| crystal | case | theory | remark | log10(rate/s⁻¹) per free site from the gas at 1 Torr, 400 °C | log10(rate/s⁻¹) per free site from the gas at 1 Torr, 600 °C | log10(rate/s⁻¹) per free site from the gas at 1 Torr, 800 °C | log10(rate/s⁻¹) per free site from the gas at 1 Torr, 1000 °C | log10 of the surface reaction rate constant in s⁻¹, starting from the adsorbed state, at 400 °C | log10 of the surface reaction rate constant in s⁻¹, starting from the adsorbed state, at 600 °C |
|---|---|---|---|---|---|---|---|---|---|
| chlorine-passivated silicon (110) surface | reaction GeH2(g) + Cl* → GeH2Cl* (insertion in a surface bond) at a surface Si atom, lateral cell area of 1.25 nm² | transition-state theory on HSE06-D3(BJ)//r2SCAN+rVV10 | not checked against measurements; includes the strain of a crowded layer | -0.2 | 0.2 | 0.4 | 0.6 | 6.7 | 7.7 |